Simulation summary

Task: estimate the ωB97M-V/C-PCM//B3LYP-D4 result for the aqueous cleavage of the Zn-O bond of Zn(OH)(H2O)2-OGa(OH)2(H2O) (a cluster model of an oxide of In, Ga, Zn or Sn, such as IGZO or ITO) by acid hydrolysis with H3O⁺ (3 further explicit waters, etchant at 1 mol/L, hydrolysis) (remark: this method missed its lab check; the metal has fewer neighbors than in many solids, so may react far more easily than its film; the metal may hold too few waters; ωB97M-V's barriers on metals are below measured ones; forms with a further bridge, which can be much lower, were left out).
Answer: Gibbs energy barrier at 25 °C (largest rise from the reactants or any minimum reached first) 23.7 kJ/mol and log10 of the Eyring rate per bond in s⁻¹ (25 °C, 1 mol/L of etchant) 8.6

Q: What does PBE0-D3(BJ) give for gaseous ZrCp(OMe)3?
A: The dipole moment is 1.17 D, the HOMO energy is -6.97 eV, the theoretical HOMO-LUMO gap is 6.73 eV, the zero-point energy is 546.8 kJ/mol, the standard entropy at 298 K is 543 J/(mol K) and the harmonic wavenumber of the strongest infrared band is 1207 cm-1.

Task: estimate the r²SCAN result for an In atom (neighbours O at 2.07, 2.16, 2.29 and 2.63 Å; nearest metal Zn at 3.20 Å; 2.04 Å from the defect) with the most spin in its sphere at an O vacancy (charge +1; the missing O was bonded to 1 In and 2 Zn; nearest metals In at 2.0 Å, Zn at 2.5 Å, Zn at 2.9 Å, Zn at 2.9 Å and Zn at 3.0 Å) in non-crystalline In–Ga–Zn oxide with [In]:[Ga]:[Zn] = 1:3:6 (remark: a learned potential made the glass; it may ionize in a larger cell; this form is never the stable one in HSE06).
Answer: net s spin on the atom (in its PAW sphere) 0.182 electrons, net p spin on the atom (in its PAW sphere) 0.076 electrons and net d spin on the atom (in its PAW sphere) -0.003 electrons

Q: What does LAK ΔSCF on r²SCAN geometries give for an O atom (neighbours Ga at 1.88 Å (which has 4 O), Zn at 2.02 Å (3 O), Zn at 2.06 Å (5 O), In at 2.34 Å (3 O); 2.62 Å from the defect) at an O vacancy (charge 0; the missing O was bonded to 1 In, 1 Ga and 1 Zn; nearest metals In at 1.6 Å, Ga at 1.6 Å, Zn at 2.7 Å, Zn at 3.1 Å and Ga at 3.4 Å) in non-crystalline InGaZnO4 (remark: not checked against measurements; a learned potential made the glass)?
A: The core-level O 1s binding-energy shift (relative to its element's mean in the defect-free film) is 0.32 eV.

Q: What does HSE06 on r²SCAN geometries give for the γ-line for a rigid shift of 1/6[11-2] on the (111) plane of cubic GaAs [F-43m] (in the glide set, under 3% tensile strain along the plane's normal, counting the work against that constant stress) (remark: not checked against measurements)?
A: The unstable stacking fault energy (relaxed only along the normal) is 1242 mJ/m² and the fault energy after the whole slip (relaxed only along the normal) is 30.8 mJ/m².

Task: estimate the r²SCAN result for one Bi interstitial in organosilicate glass (SiCOH) with one CH3 per Si (charge -1, mean over cells' lowest sites) (remark: this method missed its lab check; the glass is a bond-switching model).
Answer: distance from Bi to its nearest atom 2.32 Å

Task: estimate the r²SCAN result for a B-for-N substitution in beta-Si3N4 (on the 2c site with 3 Si neighbours at a mean 1.73 Å).
Answer: distance from the B atom to its nearest neighbour, N (charge +2) 1.59 Å, displacement of the B atom from the lattice site (charge +2) 0.85 Å, distance from the B atom to its nearest neighbour, N (charge +1) 1.67 Å, displacement of the B atom from the lattice site (charge +1) 0.75 Å, distance from the B atom to its nearest neighbour, N (charge 0) 1.75 Å and displacement of the B atom from the lattice site (charge 0) 0.65 Å

Task: estimate the r²SCAN result for a S-for-O substitution in MgO (net spin 0 μB at charge +2 and 1 μB at charge +1) (remark: the spin is unsure; one charge would lose its carrier to a band; this method missed its lab check).
Answer: transition level above valence band (+2/+1) -0.72 eV and transition level below conduction band (+2/+1) 6.41 eV